tetragonal Hf2FeNiBi2 (space group I-42d, tetragonal) / r2SCAN / r2SCAN band gap without spin-orbit coupling: 0.71 eV
tetragonal Rh2TaIn (space group P4/mmm, tetragonal) / r2SCAN / G: 77.2 GPa / Young's modulus (Y): 205 GPa / transverse contraction ratio: 0.33 / mass per unit volume: 12.9 g cm⁻³ / B: 196 GPa / Ranganathan–Ostoja-Starzewski anisotropy index: 0.22
monoclinic Co3NbO8 (space group Cc, monoclinic) / r2SCAN+U / net magnetization: 0.0 Bohr magnetons per atom
cubic RbNiF3 (space group Pm-3m, cubic) / r2SCAN+U shifted to the HSE06 gap / long-wavelength index of refraction: 1.55 / electronic part of the relative permittivity (ε_el): 2.42 / real refractive index (589 nm): 1.57 / Abbe number: 70 / direct absorption onset at α = 1 μm⁻¹: 6.70 eV / calculated blueshift of the absorption onset from the bandgap: 0.55 eV
monoclinic Ca2AmSbO6 (space group Pc, monoclinic) / r2SCAN / V_zz at the Sb nucleus: -2.55 ×10²¹ V/m² / (V_xx − V_yy)/V_zz at the Sb site: 0.69 / magnitude of e²qQ/h at the Sb site: 33.5 MHz / frequency of the uppermost Sb NQR line: 9.35 MHz
orthorhombic Pd4Cu4Au3 (space group Immm, orthorhombic) / r2SCAN / Fermi-level DOS including spin-orbit effects: 0.29 per eV per atom
orthorhombic RbGd2CuS4 (space group Cmcm, orthorhombic) / r2SCAN / occupied Cu 3d band centre relative to the VBM: -1.74 eV / occupation n_3p per S atom: 4.8 / occupied S 3p band centre relative to the VBM: -2.82 eV
monoclinic Ca2Mg3Au2 (space group C2/m, monoclinic) / r2SCAN / optical dielectric constant (real part, 633 nm): -14 / Im(ε) at 633 nm: 12